First-principles data

When the (211) facet of CsCl-type VMn is calculated with r2SCAN, the surface energy per unit area is 2.5 J m⁻².
We ran r2SCAN+rVV10 on N<sub>2</sub>S<sub>3</sub>Cl (C2/m) and found that its formation energy per atom is 0.3 eV/atom.